Computed values

## Cd3Hg2S4Se(1 0 0) surface in I-4m2, 4.2 Å thick layer
PBEsol results
E_surf: 0.3 J m⁻²

## LaAg3Sb2(10-10) surface in P-3m1, 4.0 Å thick layer
HSE06 results
remark: doubtful: it includes the strain energy of another functional's geometry
E_surf: 0.8 J m⁻²